Simulation summary

Calculations on a (010)-oriented surface of Ba2Ag2Sn intermetallic [C2/c] (6.3 Å film) with r²SCAN yield a vacuum work function of 2.43 eV.
With r²SCAN+D3(BJ), we obtain for the zirconium tin sulfide ZrSn3S8 [Cm] an energy of mixing ΔE_mix (reference states: SnS2 and ZrS2, both in space group P63mc) of 33.32 meV per atom.
Calculations on a (010)-oriented surface of Mg2La3In4 intermetallic [C2/m] (9.9 Å film) with SG4 yield a vacuum work function of 3.38 eV.
Calculations on a 2D sheet of RhClI2 [C2/m] (2 layers) with rVV10 yield a conduction band minimum below the vacuum level of 4.85 eV.